First-principles data

At the r2SCAN+rVV10, from the optical spectrum level, cubic platinum dibismuthide in Fm-3m shows a plasma energy of the free electrons of 5.90 eV.